Calculated properties

Calculations on La incorporated on the Zr sublattice (La_Zr) in Sr2ZrPbO6 (No. 14) (on 1 of 4 sublattice sites) with PBEsol yield a ΔE_sub of 3.81 eV.
Calculations on N substituting for Se (site 3 of 4) in 6R-TaSe2 (R3m) (1 in 16) with HSE06+D3(BJ) (remark: doubtful: it includes the strain energy of another functional's geometry) yield a ΔE_sub of 1.21 eV.
Calculations on Pb incorporated on the Sn sublattice (Pb_Sn) in NiCuSn2 (No. 164) (on 1 of 18 sublattice sites) with r²SCAN+SOC (remark: doubtful: it includes the strain energy of another functional's geometry) yield a ΔE_sub of 0.54 eV.
With r2SCAN, we obtain for Nb incorporated on the Hf sublattice (Nb_Hf) in Hf2Cr3Si (No. 194) (on 1 of 12 sublattice sites) a ΔE_sub of -0.07 eV.
With WC, we obtain for N substituting for O (site 5 of 7) in LaTi3O7 (P21/m) (1 in 28) (remark: doubtful: it includes the strain energy of another functional's geometry) a ΔE_sub of 2.38 eV.
With PBEsol, we obtain for C incorporated on the P sublattice (C_P) (site 6 of 7) in Ga4Al4P7As (No. 8) (on 1 of 21 sublattice sites) a ΔE_sub of 2.33 eV.
With TM, we obtain for Ge substituting for In in ZnIn2 (Fm-3m) (1 in 16) (remark: doubtful: it includes the strain energy of another functional's geometry) a ΔE_sub of 0.34 eV.
With SevenNet-l3i5 (machine-learned potential), we obtain for Ge incorporated on the Al sublattice (Ge_Al) in cubic Laves phase ScAl2 (on 1 of 16 sublattice sites) a ΔE_sub of -0.20 eV.
With HSE06, we obtain for Ag incorporated on the Cu sublattice (Ag_Cu) in MgCu2GeTe4 (No. 121) (on 1 of 10 sublattice sites) (remark: doubtful: it includes the strain energy of another functional's geometry) a ΔE_sub of 0.19 eV.
Calculations on Cu substituting for Se (site 1 of 2) in gamma-InSe (R3m) (1 in 14) with PBEsol (remark: doubtful: it includes the strain energy of another functional's geometry) yield a ΔE_sub of 3.14 eV.
With PBEsol, we obtain for Bi substituting for Mo in WMoS2Te2 (R3m) (1 in 4) (remark: doubtful: it includes the strain energy of another functional's geometry) a ΔE_sub of 4.21 eV.
With MS-B86bl, we obtain for Te incorporated on the S sublattice (Te_S) in RbTlS (No. 156) (on 1 of 9 sublattice sites) (remark: doubtful: it includes the strain energy of another functional's geometry) a ΔE_sub of -0.06 eV.